Computed values

Compound & Symmetry & System & Functional & Remark & Result \\
\hline
ZnSnSbAs & R3m, rhombohedral & n-type conduction & r2SCAN+SOC & The undoped crystal's own electrons and holes change the coefficient by 10 μV/K or more up to 10¹⁹ per cm³ at 300 K, up to 10¹⁹ at 600 K and up to 10²⁰ at 900 K, and the second set's often at heavier doping and lower temperature too. Those values hang on the overlap, and on giving electrons and holes the same relaxation time. r2SCAN can close a real gap. HSE06 gives these bands a gap of 0.24 eV & Seebeck coefficient S at T = 600 K and doping concentration 1e+18 cm⁻³ -67 μV K⁻¹; Seebeck coefficient S at T = 600 K and doping concentration 1e+19 cm⁻³ -106 μV K⁻¹; Seebeck coefficient S at T = 600 K and doping concentration 1e+20 cm⁻³ -119 μV K⁻¹ \\
YCl3 (yttrium chloride) & C2/m, monoclinic & - & r2SCAN and r2SCAN+rVV10 & - & ε_∞ 2.83; ε_ion 2.59; refraction index 1.68; Δn 0.081; sub-bandgap reflectance 0.065; electronic polarizability 10.8 Å³ per formula unit \\
Ba7Cl2F12 & P-6 & holes & HSE06+SOC & The holes are so heavy that they may hop rather than move in bands, which the calculation assumes & Seebeck coefficient S at T = 300 K and doping concentration 1e+18 cm⁻³ 670 μV K⁻¹; Seebeck coefficient S at T = 300 K and doping concentration 1e+19 cm⁻³ 471 μV K⁻¹; Seebeck coefficient S at T = 300 K and doping concentration 1e+20 cm⁻³ 271 μV K⁻¹; Seebeck coefficient S at T = 300 K and doping concentration 1e+21 cm⁻³ 60 μV K⁻¹ \\
manganese gallium chromium sulfide Mn2GaCr3S8 & R-3m, rhombohedral & T = 600 K & r2SCAN & - & lattice thermal conductivity 5.2 W/mK; phonon thermal conductivity of the isotopically pure crystal 5.2 W/mK; lattice thermal conductivity of a polycrystal with 100 nm grains 3.1 W/mK; thermal diffusivity due to phonons 2.4 mm²/s; isochoric heat capacity Cv 2.16 MJ/(m³ K); heat-capacity-weighted anharmonic linewidth (% of frequency) 2.1 \\
CsAgTeS3 & P21/c, monoclinic & - & r2SCAN+rVV10 & - & RMS atomic displacement (Te, a axis, 298 K) 0.133 angstrom; rms displacement of Te along the b axis at 298 K 0.115 angstrom; u_rms,∥c(Te, 298 K) 0.124 angstrom; RMS atomic displacement (S, a axis, 298 K) 0.150 angstrom; rms displacement of S along the b axis at 298 K 0.127 angstrom; u_rms,∥c(S, 298 K) 0.137 angstrom \\
nickel hafnium fluoride NiHfF6 & R-3, rhombohedral & - & r2SCAN+U & - & first moment of the normalized nickel partial phonon density of states 239 cm⁻¹; first moment of the normalized hafnium partial phonon density of states 165 cm⁻¹; first moment of the normalized fluorine partial phonon density of states 301 cm⁻¹ \\
Zr2Ga & I4/mcm & - & r2SCAN & - & Δ_SC 0.25 meV; spread in the pairing gap Δ 43 %; London penetration depth λ_L 60 nm; ξ 220 nm; γ (with electron-phonon mass enhancement) 8.9 mJ/(K² mol of formula units); density of states at the Fermi level for both spins 0.82 per eV per atom \\
magnesium manganese scandium sulfide MgMnSc4S8 & R3m, rhombohedral & T = 300 K & r2SCAN & - & lattice contribution to the thermal conductivity along a within one grain of size 100 nm 2.8 W/mK; single-grain lattice thermal conductivity κ_l (b axis, 100 nm grain) 2.8 W/mK; c-axis κ_ph within one 100 nm crystallite 2.4 W/mK \\
CoPt5 & P4/mmm & - & PBEsol & - & ħω_p (majority spin) 5.0 eV; majority-spin density of states at the Fermi level 0.75 per eV per atom; majority-spin electron–phonon coupling constant λ 0.41; majority-spin transport electron-phonon coupling constant 0.45; minority-spin plasma energy 4.6 eV; density of states at the Fermi energy in the minority spin channel 0.74 per eV per atom \\
lithium gadolinium selenide LiGdSe2 & R-3m, rhombohedral & - & r2SCAN & - & first moment of the normalized lithium partial phonon density of states 174 cm⁻¹; first moment of the normalized gadolinium partial phonon density of states 104 cm⁻¹; first moment of the normalized selenium partial phonon density of states 131 cm⁻¹ \\
SrBOF3 & P21/c & - & r2SCAN & - & frequency ω of the strongest infrared-active mode 1111 cm⁻¹; infrared intensity I_IR of the strongest IR-active phonon 781 km/mol; total IR intensity 2876 km/mol; highest infrared-active longitudinal optical mode frequency 1268 cm⁻¹ \\
beryllium cadmium tin arsenide BeCdSn2As4 & I-42m, tetragonal & T = 600 K & r2SCAN+rVV10 & - & cubic anharmonic force as a percentage of the harmonic force at classical thermal displacements 25; percent 4-phonon contribution to τ⁻¹ of heat-carrying phonons 21; percentage of κ_lat carried by phonon coherences 2 \\